Task: estimate the rev-vdW-DF2 result for HCO(ads) on Mo(110) precovered with cyclopentadienyl (Cp) groups at 2.3 per nm² (in-plane cell area 1.75 nm²).
Answer: shortest adsorbate-to-substrate C–Mo bond distance 2.11 Å, shortest adsorbate-to-substrate O–Mo bond distance 2.08 Å, C–H bond length in the adsorbate 1.11 Å and C–O bond length in the adsorbate 1.42 Å